compound; space group; system; theory; result
orthorhombic HgPb3STe3; Pmm2, No. 25; -; PET-OMat-S (machine-learned potential); bulk modulus B 27 GPa
HfSn2Te3S2Se; -; isolated sheet, -1% biaxial strain in its plane; DFT (PBE); "mean density of states in a window of roughly ±0.2 eV centred on EF 0.212 states/eV per atom; energy relative to the unstrained structure 1.851 meV/atom; average in-plane stress (tensile positive) -0.691 N/m"
Li2GaAlO4; C2/m; -; SevenNet-l3i5 (machine-learned potential); bulk modulus B 135 GPa
rhombohedral tin hafnium nitride SnHf5N8; R-3m, No. 166; -; DFT (PBE); hole conductivity effective mass (directional harmonic mean) 0.638 m_0